First-principles data

2H-WS2 (space group P63/mmc), Nb substituting for W, 1 in 8; r2SCAN+rVV10; calculated widest gap in the density of states around E<sub>F</sub> 0.676 eV; calculated gap between the highest occupied and lowest unoccupied levels 0.000 eV [lab value: undoped WS2 (2H, P63/mmc): band gap 1.4 eV (bulk, indirect)]
Cd<sub>8</sub>S<sub>4</sub>Se<sub>3</sub>Te (space group Pm), neutral Te-on-Cd antisite (Te<sub>Cd</sub>) (site 3 of 8), 32-atom simulation cell; PBE0@PBE; calculated widest gap in the density of states around E<sub>F</sub> 1.496 eV; calculated gap between the highest occupied and lowest unoccupied levels 1.496 eV
SnSiO4 (space group P21), Bi substituting for Sn, 1 in 4; HSE06@PBE; calculated widest gap in the density of states around E<sub>F</sub> 2.120 eV; calculated gap between the highest occupied and lowest unoccupied levels 1.120 eV; total spin moment m<sub>s</sub> of the cell 1 Bohr magnetons; largest single-site spin moment (m<sub>max</sub>) 0.136 Bohr magnetons
TiSiC<sub>2</sub> (space group P6<sub>3</sub>mc), neutral Si-on-C antisite (Si<sub>C</sub>) (next to 3 Si and 1 Ti), 32-atom simulation cell; HSE03; calculated widest gap in the density of states around E<sub>F</sub> 0.612 eV; calculated gap between the highest occupied and lowest unoccupied levels 0.612 eV
BaBe<sub>3</sub>O<sub>4</sub> (space group P-62c), F-on-O substitution (F<sub>O</sub>) (5-fold site), 1/32 substitution; r²SCAN; calculated widest gap in the density of states around E<sub>F</sub> 3.794 eV; calculated gap between the highest occupied and lowest unoccupied levels 0.723 eV
W<sub>3</sub>MoSe<sub>8</sub> (space group P-6m2), neutral Se-site vacancy (V<sub>Se</sub>) (site 4 of 4), 36-atom simulation cell; PBE+D3(BJ); calculated widest gap in the density of states around E<sub>F</sub> 0.686 eV; calculated gap between the highest occupied and lowest unoccupied levels 0.686 eV
HCaOCl (space group P6<sub>3</sub>mc), P-on-O substitution (P<sub>O</sub>), with 12.5% phosphorus; GGA-PBE; calculated widest gap in the density of states around E<sub>F</sub> 3.061 eV; calculated gap between the highest occupied and lowest unoccupied levels 0.000 eV
Cs4SnS4 (space group P-43m), Cl substituting for S, 1 in 16; HSE06@PBE (remark: doubtful); calculated widest gap in the density of states around E<sub>F</sub> 1.159 eV
SrTiO<sub>3</sub> (space group P4mm), biaxially strained by -0.8% in the (001) plane; HSE; calculated widest gap in the density of states around E<sub>F</sub> 3.416 eV; calculated gap between the highest occupied and lowest unoccupied levels 3.416 eV [lab value: unstrained SrTiO3 (Pm-3m): band gap 3.2 eV (bulk)]
GaAlN<sub>2</sub> (space group P3m1), neutral Ga-on-Al antisite (Ga<sub>Al</sub>) (site 2 of 3), 48-atom simulation cell; HSE06@PBE; calculated widest gap in the density of states around E<sub>F</sub> 3.807 eV; calculated gap between the highest occupied and lowest unoccupied levels 3.807 eV
Al<sub>2</sub>SbAs (space group P-4m2); HSE06@PBE; calculated widest gap in the density of states around E<sub>F</sub> 1.354 eV; calculated gap between the highest occupied and lowest unoccupied levels 1.354 eV
GeSi<sub>5</sub>N<sub>8</sub> (space group R-3m), Sn-on-Si substitution (Sn<sub>Si</sub>) (6-fold site), 1/10 substitution; PBE0@PBE; calculated widest gap in the density of states around E<sub>F</sub> 3.662 eV; calculated gap between the highest occupied and lowest unoccupied levels 3.662 eV